- HfWCSi (space group R3m), -3% biaxial strain in the (0001) plane: DFT-PBEsol out-of-plane strain ε$_{⊥}$ for the (0001) orientation 3.834 %
- Zn$_{6}$PrLaSi$_{4}$ (space group P6/mmm, hexagonal), -2.4% biaxial strain in the (0001) plane: DFT-PBEsol out-of-plane strain ε$_{⊥}$ for the (0001) orientation 2.475 %